{"compound": "amorphous InGaZnO4 of low density (4.75 g/cm³)", "system": "H atom (neighbours In at 1.90 Å (which has 5 O), In at 1.97 Å (3 O); nearest O at 2.65 and 2.88 Å) at an O vacancy holding one H (charge 0; as H on metal; the missing O was bonded to 2 In and 1 Zn; nearest metals In at 1.6 Å, Zn at 2.4 Å, In at 2.4 Å, Ga at 3.0 Å and In at 3.7 Å)", "method": "LAK on r2SCAN geometries", "remark": "not checked against measurements; a learned potential made the glass; it may ionize in a larger cell; this form is never the stable one in HSE06", "isotropic part of the ¹H hyperfine tensor [MHz]": 176, "principal ¹H hyperfine coupling constant of least magnitude [MHz]": 170, "principal hyperfine parameter Aii of ¹H (second largest in magnitude) [MHz]": 172, "principal hyperfine parameter Aii of ¹H (largest in magnitude) [MHz]": 187}
{"compound": "amorphous oxide with a metal composition of In:Ga:Zn = 4:2:3", "system": "H atom (neighbours In at 2.08 Å (which has 4 O), In at 2.13 Å (5 O), In at 2.15 Å (5 O); nearest O at 2.58 and 2.73 Å) at an O vacancy holding one H (charge 0; as H on metal; the missing O was bonded to 3 In; nearest metals In at 2.0 Å, In at 2.0 Å, In at 2.3 Å, Zn at 2.8 Å and Zn at 3.0 Å)", "method": "HSE06 on r2SCAN geometries", "remark": "not checked against measurements; a learned potential made the glass; it may ionize in a larger cell; this form is never the stable one in HSE06", "isotropic part of the ¹H hyperfine tensor [MHz]": 131, "principal ¹H hyperfine coupling constant of least magnitude [MHz]": 127, "principal hyperfine parameter Aii of ¹H (second largest in magnitude) [MHz]": 127, "principal hyperfine parameter Aii of ¹H (largest in magnitude) [MHz]": 138}
{"compound": "amorphous In-Ga oxide (In:Ga = 1:1)", "system": "H atom (neighbours Ga at 1.57 Å (which has 3 O); nearest O at 2.61 and 2.74 Å) at an O vacancy holding one H (charge 0; as H on metal; the missing O was bonded to 3 In and 1 Ga; nearest metals Ga at 2.1 Å, In at 2.5 Å, In at 2.7 Å, In at 3.2 Å and In at 3.2 Å)", "method": "r2SCAN meta-GGA", "remark": "not checked against measurements; a learned potential made the glass; this form is never the stable one in HSE06", "isotropic part of the ¹H hyperfine tensor [MHz]": 27.5, "principal ¹H hyperfine coupling constant of least magnitude [MHz]": 24.0, "principal hyperfine parameter Aii of ¹H (second largest in magnitude) [MHz]": 24.1, "principal hyperfine parameter Aii of ¹H (largest in magnitude) [MHz]": 34.2}